First-principles data

According to M06-HF, Sr4P2ClI in R-3m has a theoretical smallest direct gap of 5.794 eV.

At the r²SCAN level, TaRu<sub>4</sub>Ge<sub>3</sub> in I4/mmm shows a density of states within about 0.2 eV of the Fermi level of 0.728 states/eV per atom.

At the rVV10 level, Sr<sub>3</sub>Bi<sub>2</sub>Se<sub>4</sub>Te<sub>2</sub> in R-3m shows a formation energy of -1.3 eV per atom.

According to r²SCAN, MgCdS<sub>2</sub> in P-4m2 has a bulk modulus of 61 GPa.

According to HSE, LiLa2FeO6 in R-3 (+1.5% uniaxial strain along [0001]) (remark: not the ground state; doubtful) has a hole mass (harmonic mean over directions) of 1.716 m_e.

At the GGA-PBEsol level, Y8Te3 in R-3m (at 4 GPa) shows a density of states within about 0.4 eV of the Fermi level of 1.036 states/eV per atom.

At the r²SCAN level, tetragonal zircon BiVO4 in I41/amd (-2.4% biaxial strain in the (001) plane) shows an electron effective mass of 1.07 electron masses.

According to B1WC, Br in I4/m has a theoretical smallest direct gap of 2.771 eV.

According to PBEsol+SOC, Ca2CrO3Br in P4/nmm (remark: not the ground state) has a magnetic moment of 0.4 μB per atom.

According to EAM (force field), Co<sub>3</sub>Pd<sub>5</sub> in Pmm2 has a bulk modulus of 180 GPa.

At the r²SCAN+rVV10 level, PbH<sub>3</sub>BCl<sub>5</sub>NSi in P2<sub>1</sub>/m shows a theoretical smallest direct gap of 5.054 eV.

According to HSE, Mg<sub>3</sub>Be<sub>2</sub>Se<sub>4</sub>Te in R3m has a volume of 24 Å³ per atom.

At the HSE level, Ba<sub>2</sub>Cu<sub>2</sub>STeF<sub>2</sub> in P4mm shows a volume of 21 Å³ per atom.

At the r²SCAN+rVV10 level, MgMnCoPt in F-43m shows a magnetic moment of 1.3 μB per atom.

At the rSCAN level, HfFeGe in P63/mmc (remark: doubtful: it includes the strain energy of another functional's geometry) shows a formation energy of -0.3 eV per atom.

According to PET-OMat-S (machine-learned potential), AgIrCu<sub>2</sub>Al<sub>2</sub> in Fmm2 has a volume of 15 Å³ per atom.

According to rMS-RPBEl, KNa2AsO4 in I-42m has a formation energy of -1.6 eV per atom.

According to GGA-PBEsol, Zn<sub>2</sub>Cd<sub>3</sub>SSe<sub>4</sub> in Imm2 has a transverse speed of sound in a polycrystal of 1.929 km/s and an elastic Debye temperature of 220.5 K.

At the r²SCAN-L level, CuAu-type NiPt (-1.2% equibiaxial strain in (100)) shows a volume of 13 Å³ per atom.

At the GGA-PBEsol level, FeCo4Pt in F-43m shows a formation energy of 0.1 eV per atom.

According to rVV10, SbAsTe3 in C2/m has a lowest optical phonon at the zone centre (negative if imaginary) of -48.84 cm⁻¹.

According to HSE, RbMg4PAs2 in P4/mmm (on the lattice of CsMg4PAs2) has a theoretical smallest direct gap of 2.163 eV.

According to MS0, GeH<sub>3</sub>Cl in Cmc2<sub>1</sub> (at p = 1 GPa) has a theoretical smallest direct gap of 5.514 eV.

According to PBEsol+DMFT, zinc-blende CoN (+1% equibiaxial strain in (110)) has a largest lasting moment of a d shell in the paramagnet of 0.295 μB, a largest instantaneous moment of a d shell of 1.651 μB and a mass enhancement of the quasiparticles of 1.470.